Simulation summary

Hf3TiS8, sheet / GW (G0W0 from r2SCAN) / theoretical energy band gap: 2.42 eV
titanium orthosilicate [Pmmm, No. 47], -3% equibiaxial strain in (001), other strain components zero / mBJ / theoretical energy band gap: 2.23 eV